First-principles data

Calculations on a neutral platinum monovacancy (V_Pt) in cubic PtS₂ in No. 227 (24-atom cell, S-rich) with r2SCAN (remark: doubtful: the cell, or its vacuum, may be too small for this result) yield a defect formation energy of 2.93 eV.